First-principles data

When substitutional S on the Cl site (S_Cl) in orthorhombic caesium lead chloride (Pnma) is calculated with r2SCAN+rVV10, the HR factor of the defect is 56.0 and the full width at half maximum (FWHM) of the emission band at room temperature is 0.52 eV.

When substitutional Se on the Br site (Se_Br) in Br3KPt (P2_1/c) is calculated with r2SCAN+rVV10, the HR factor of the defect is 32.9.